Calculated properties

Task: estimate the r2SCAN+rVV10 result for tetragonal Te₄Zr in No. 124.
Answer: formation energy from the elements -0.66 eV/atom

Q: What does r2SCAN meta-GGA give for chalcopyrite lithium gallium ditelluride in No. 122?
A: The formation energy from the elements is -0.74 eV/atom.

Task: estimate the r2SCAN meta-GGA result for Zn2VO4 in P4122.
Answer: formation energy from the elements -2.04 eV/atom

Task: estimate the r2SCAN+rVV10 result for orthorhombic K₂S₂Te in No. 36.
Answer: formation energy from the elements -0.98 eV/atom

Q: What does r2SCAN meta-GGA give for rhombohedral O₅Sc₂Zn₂ in No. 160?
A: The formation energy from the elements is -2.77 eV/atom.

Task: estimate the r2SCAN+rVV10 result for CoAl6 in Cmcm.
Answer: formation energy from the elements -0.16 eV/atom

Q: What does r2SCAN+rVV10 give for monoclinic S₂Se₅Y₅ in No. 12?
A: The formation energy from the elements is -2.26 eV/atom.

Task: estimate the r2SCAN+rVV10 result for orthorhombic AlIn₂N₃ in No. 36.
Answer: formation energy from the elements -0.65 eV/atom

Measurements on BaTiO3 (P4mm) find a formation enthalpy of -1659.8 kJ/mol (298 K).
Q: What does HSE06 hybrid DFT give for tetragonal barium titanium oxide in No. 99?
A: The formation energy from the elements is -3.23 eV/atom.

Q: What does r2SCANh give for Ra2Ta2O7 in Cmcm?
A: The formation energy from the elements is -3.20 eV/atom.

Q: What does r2SCAN meta-GGA give for tetragonal CuGa₅Se₈ in No. 111?
A: The formation energy from the elements is -0.67 eV/atom.

Q: What does r2SCAN meta-GGA give for tetragonal ordered HgTe₀.₇₅S₀.₂₅ in No. 115?
A: The formation energy from the elements is -0.18 eV/atom.